amorphous InGaZnO4, Zn atom (bonded to 5 O; 3.63 Å from the defect) at an O vacancy holding one H (charge +1; as H on metal; the missing O was bonded to 3 In and 1 Ga; nearest metals In at 2.1 Å, In at 2.2 Å, Ga at 2.3 Å, In at 2.3 Å and Ga at 3.3 Å) by HSE06 on r2SCAN geometries (remark: such values missed their lab check; a learned potential made the glass; the sign means little, as η is near 1) → C_Q (e²qQ/h) of ⁶⁷Zn -22.0 MHz